Calculated properties

DFT-r2SCAN run on Li4Zn27TeO32 [P-4, tetragonal] finished: formation energy per atom = -1.6 eV atom⁻¹
r2SCAN+rVV10 run on LiLu2CuSe4 [P2/m] finished: formation energy per atom = -1.6 eV atom⁻¹
DFT-r2SCAN run on monoclinic Ni4B3 finished: formation energy per atom = -0.3 eV atom⁻¹; vs measured: Ni4B3 (orthorhombic, Pnma): formation enthalpy = -179.1 kJ/mol (298 K)
PBE0 run on strontium monoaluminate [P21/m, monoclinic] finished: formation energy per atom = -3.1 eV atom⁻¹; vs measured: SrAl2O4 (P21): formation enthalpy = -2338.9 kJ/mol, or -3.463 eV/atom (298 K)
DFT-HSE06 run on Ga2SiO5 [Pnnm, orthorhombic] finished: formation energy per atom = -2.3 eV atom⁻¹
r2SCAN+rVV10 run on Ba3AgS2 [Cmcm, orthorhombic] finished: formation energy per atom = -1.7 eV atom⁻¹
DFT-r2SCAN run on SrCaS2 [R-3m] finished: formation energy per atom = -2.4 eV atom⁻¹
r2SCAN+U run on CuMnTiO4 [Imma, orthorhombic] finished: formation energy per atom = -2.2 eV atom⁻¹
r2SCAN+rVV10 run on KTlBaPt2Ir4B7N7Te12 [P3, trigonal] finished: formation energy per atom = -0.8 eV atom⁻¹
r2SCANh run on Ba18AgN6F17 [P1, triclinic] finished: formation energy per atom = -2.7 eV atom⁻¹
DFT-r2SCAN run on Ni3Al2 [P-1] finished: formation energy per atom = -0.5 eV atom⁻¹
DFT-r2SCAN run on ThAl4C4 [P4/n, tetragonal] finished: formation energy per atom = -0.3 eV atom⁻¹